First-principles data

| Crystal | Symmetry | Case | Theory | Remark | Density of states within about 0.4 eV of the Fermi level [states/eV per atom] |
|---|---|---|---|---|---|
| Co<sub>2</sub>PtNi<sub>2</sub>Al<sub>5</sub> | P4mm, tetragonal | - | DFT-LDA | - | 0.474 |
| HfTi<sub>2</sub>N<sub>4</sub> | Cmcm, orthorhombic | neutral interstitial helium, 42-atom cell | BEEF-vdW | - | 0.095 |
| Y3Ni2Zn | P4/mmm | neutral Ni vacancy, 24-atom cell | r²SCAN | - | 0.695 |
| Ru<sub>4</sub>Al<sub>23</sub>Pb | Cm, monoclinic | - | r2SCAN+SOC | - | 0.273 |
| Ta<sub>3</sub>Mo<sub>5</sub> | Im-3m, cubic | neutral vacant molybdenum site (next to 8 Mo), 32-atom cell | HSE | - | 0.563 |
| PdCuTe<sub>4</sub> | P2/m, monoclinic | neutral vacant palladium site, 24-atom cell | optB88-vdW | doubtful: the cells may differ in a second way, such as a distortion that only some of them made, so their differences needn't come from the stated change | 0.512 |
| InBi | Cmce, orthorhombic | neutral indium interstitial, 32-atom cell | GGA-PBEsol | - | 0.516 |
| RhPt<sub>3</sub>Al<sub>4</sub> | R3, rhombohedral | iridium substitutional on platinum, 1 in 12 | optB88-vdW | - | 0.419 |
| SrIr<sub>5</sub>Zn<sub>7</sub> | C2, monoclinic | - | HISS | - | 0.331 |
| Ca<sub>3</sub>Ni<sub>8</sub>In | R3m, rhombohedral | - | r²SCAN | - | 0.811 |
| HfNb2CN2 | I4mm | F substituting for C, 1 in 5 | r2SCAN+SOC | - | 0.336 |
| NiCu<sub>7</sub>Zn<sub>4</sub> | P-1, triclinic | gold substitutional on copper (next to 7 Cu, 2 Ni and 3 Zn), 1 in 14 | r2SCAN+rVV10 | - | 0.327 |